Simulation summary

polar orthorhombic (Pca21) ZrO2 with Pb on 6.25% of the cation sites and compensating vacancies on 3.12% of the O sites, stress-free, one quasi-random Zr30Pb2O62 cell, single domain, axis 1 the long one and 3 along the polarization as counted from fluorite
functional: r²SCAN+rVV10
clamped-ion piezoelectric constant e33: 0.65 C/m2
e33 − e33^(0), with e33^(0) the clamped-ion term: -2.10 C/m2
clamped-ion elastic stiffness C33: 395 GPa

HfO2:Cd (Pca2₁, 6.25% cation-site substitution, 3.12% of O sites vacant for charge balance), stress-free, one quasi-random Hf30Cd2O62 cell, single domain, axis 1 the long one and 3 along the polarization as counted from fluorite
functional: r²SCAN+rVV10
remark: not checked against measurements
elastic tensor component C44: 86 GPa
elastic tensor component C55: 84 GPa
elastic tensor component C66: 118 GPa

single gas-phase pair of neutral Mg and Mn atoms, lowest electronic state found, head-on collision, by centre-of-mass energy
functional: scalar-relativistic LDA
remark: not checked against measurements
distance of closest approach at 1000 eV: 0.4234 Å
distance of closest approach at 3000 eV: 0.2766 Å

InH2⁻ + I dissociation channel of electron attachment to an isolated InH2I molecule
functional: CCSD(T)//ωB97X-D3(BJ)
remark: not checked against measurements
thermochemical threshold E_th(0 K): 1.62 eV

α-Al2O3 [R-3c], Sn on Al's site
functional: DD-RSH-CAM
remark: the host's gap may be too wide; this method missed its lab check
(+/-) level relative to the valence band maximum: 7.25 eV
(+/-) level's depth below the conduction band minimum: 2.73 eV

hexagonal TaN (tantalum nitride) [P-6m2], free-standing wire, 1.14 nm across and running along [2-1-10],, 28 atoms per repeat, as Ta14N14, 300 K, current along the wire
functional: r2SCAN meta-GGA
remark: not checked against measurements; magnetic here, unlike the bulk, perhaps spuriously
Sharvin conductance: 4.99 G₀
ballistic conductance normalised to cross-sectional area: 0.376 ×10¹⁵ S/m²
ballistic conductance per unit area relative to bulk: 10.5
electrical conductivity normalized to the bulk value for the same constant relaxation time: 13.3
ratio of majority-spin to total ballistic conductance: 50 %

a-SiOCN (11 at.% H, Si40O40N18C10H14 supercell), one H2O molecule, at one cell's lowest site, centred 2.21 Å from the nearest atom of the undisturbed glass, closest contact H to O 1.85 Å
functional: r²SCAN+rVV10
remark: not checked against measurements; the glass is a bond-switching model; for the intact gas, which may also react with the glass
insertion energy (from the gas phase, negative when bound): -0.80 eV
zero-point energy correction to the solution energy: 0.10 eV

gas-phase ion-pair formation e⁻ + MeNHNH2 → NHMe⁺ (rearranged) + NH2⁻ + e⁻, parent molecule: methylhydrazine
functional: CCSD(T)//ωB97X-D3(BJ)
remark: not checked against measurements
thermochemical threshold E_th(0 K): 7.89 eV

H-terminated Si0.5Ge0.5(100)-(2×1) with one H per dimer atom, reaction Si-H* + Hf(NEtMe)4 → Si-Hf(NEtMe)3* + HNEtMe (ligand exchange on a hydrogen-ended surface), 1.22 nm² cell
functional: r²SCAN+rVV10
remark: not checked against measurements; one random arrangement of the alloy
adsorption energy before reaction (negative if bound): -0.85 eV
reaction energy with both reactants and products at infinite separation: -0.16 eV
E_rxn at the most stable site found (separated products vs. separated reactants): -0.27 eV
ΔE_rxn from the separated reactants to the adsorbed products, prior to desorption: -0.58 eV
desorption energy E_des (gaseous product): 0.43 eV

a-InGaZnO (In:Ga:Zn = 4:2:3), O atom (bonded to 2 In and 1 Ga at 1.90 to 2.11 Å), defect-free, quenched sample 1
functional: LAK on r²SCAN geometries
remark: such values missed their lab check; a learned potential made the glass
nuclear quadrupole coupling constant C_Q of ¹⁷O: 4.80 MHz

Si–C cleavage reaction of Si(OH)3-CH2CH2SiH3 (a cluster modeling SiC or SiCO) with HF in water, 3 further explicit waters, etchant at 1 mol/L, a second alternative to the lowest path found, dissociative path
functional: LC-ωPBE-D3(BJ)/SMD//B3LYP-D4
remark: this method missed its lab check
Gibbs free energy barrier at 25 °C (largest rise from the reactants or any preceding minimum): 179.5 kJ/mol

amorphous InGaZnO4, Zn atom (bonded to 3 O; 3.86 Å from the defect) at an O vacancy holding one H (charge -1; as H on metal; the missing O was bonded to 3 In and 1 Zn; nearest metals Zn at 1.6 Å, In at 1.9 Å, In at 2.4 Å, In at 2.4 Å and Ga at 3.5 Å)
functional: r2SCAN meta-GGA
remark: such values missed their lab check; a learned potential made the glass; metals trap two of the electrons, and in HSE06 such forms are almost never as stable as charge +1
C_Q(⁶⁷Zn): 49.1 MHz
EFG tensor asymmetry: 0.11